(110) face of GaAs whose topmost Ga atoms each carry one OH and whose topmost As atoms each carry one H, band of the Ga-O stretch of OH bonded to Ga (4 modes per cell) at the reacting site before the step O-H* + SiMe3(NMe2) → O-SiMe3* + HNMe2, supercell cross-section 1.4 nm² by r2SCAN+rVV10 → mean bond distance of the stretching bonds 1.823 angstrom, k<sub>∥</sub> (Cartesian, interatomic, along the bond) 17.1 eV/Å²
amorphous In-Ga-O with In:Ga = 3:1, O atom (bonded to 4 In; 2.60 Å from the defect) at an O vacancy with one H 3.2 Å away (charge -1; as H on metal; the missing O was bonded to 4 In; the metals nearest to the vacant site are In at 1.8 Å, In at 1.8 Å, In at 2.4 Å, In at 3.8 Å and In at 3.8 Å) by DFT-r2SCAN (remark: not checked against measurements; a learned potential made the glass; metals trap two of the electrons, and in HSE06 such forms are almost never as stable as charge +1; without the cell's charged background, about 0.2 eV higher per unit of positive charge; with the core hole its sign may differ) → initial-state chemical shift of the O 1s binding energy from its mean in the defect-free film -0.37 eV, defect-induced initial-state shift in the O 1s binding energy of the same atom -0.61 eV
GaP (F-43m), Si on Ga's site at the Ga core of the perfect 60° dislocation, Burgers vector 1/2⟨110⟩, line along ⟨110⟩, glide plane (111), core structure: glide set, with a 5/7 ring and a single period, one defect per 15.4 Å of line by HSE06 on r2SCAN geometries (remark: the same calculation in r2SCAN missed its lab check in Si; includes the potential of a charged line, which depends on the cell) → E<sub>b</sub> to the dislocation (E<sub>b</sub> > 0 attractive), E<sub>F</sub> − E<sub>VBM</sub> = 0.28 eV 0.41 eV, E<sub>b</sub> to the dislocation (E<sub>b</sub> > 0 attractive), E<sub>F</sub> − E<sub>VBM</sub> = 1.51 eV 1.46 eV
bixbyite indium oxide, defect pair of Zn substituting for In and Hf substituting for In, charge +1, spin 1/2, on the In site with 6 O at a mean 2.19 Å and the In site with 6 O at a mean 2.19 Å, about C1 symmetry, nucleus: In with 6 O at 2.12 to 2.26 Å, 2.26 Å from the atom with the most spin by DD-PBE0 on HSE06 geometries (remark: a lower, rearranged state exists) → C<sub>Q</sub>(¹¹⁵In) 166 MHz, spin density integrated over the atom's Voronoi cell -0.004 electrons
adsorbate-free Ru(0001), band of the skeletal bend at CH bonded to two C and Ru (the lower in wavenumber of 2 such; one mode per cell) at the reacting site before the step C5H5* → C5H4* + H* (earlier: Cp is adsorbed alone), supercell cross-section 1.0 nm² by r2SCAN+rVV10 (remark: not checked against measurements) → IR intensity per cell with the field normal to the surface 0.0 km/mol
gas-phase ion-pair formation e⁻ + Cu(nacnac)(NCMe) → Cu(NCMe)⁻ (as loosely held pieces) + nacnac⁺ (rearranged) + e⁻, NCMe: acetonitrile, nacnac: N,N'-dimethyl-2,4-pentanediiminato by r2SCAN-D4//ωB97X-D3(BJ) (remark: not checked against measurements) → E<sub>th</sub> (thermochemical, 0 K) 7.82 eV
amorphous Al2O3 on amorphous InGa3Zn2O8, O vacancy (charge 0; 1.9 Å into the amorphous Al2O3 from the interface; nearest its centre are Ga at 1.8 Å, Al at 2.0 Å and Al at 2.3 Å) in a stack by PBEsol on HSE06 geometries (remark: atoms' shifts narrowly missed their lab check; one small model of the interface) → initial-state Ga 2p BE with the defect minus that without it, for one atom 1.8 Å from the defect center -0.15 eV, initial-state Al 2p BE with the defect minus that without it, for one atom 2.0 Å from the defect center 0.84 eV, initial-state Al 2p BE with the defect minus that without it, for one atom 2.3 Å from the defect center 0.45 eV, initial-state O 1s BE with the defect minus that without it, for one atom 2.4 Å from the defect center 0.38 eV, initial-state O 1s BE with the defect minus that without it, for one atom 2.6 Å from the defect center 0.69 eV, initial-state O 1s BE with the defect minus that without it, for one atom 2.7 Å from the defect center 0.48 eV
polar Pca2₁ phase of ZrO<sub>2</sub> with 6.25 cat.% Ga and compensating vacancies on 1.56% of O sites, epitaxially strained to the (001) plane of the polar phase at 0% biaxial strain, in its own lowest-energy orientation, single Zr<sub>30</sub>Ga<sub>2</sub>O<sub>63</sub> SQS by r2SCAN+rVV10 → average volume per cation 33.73 Å^3, mean of the two in-plane normal stresses (positive in tension) 0.0 GPa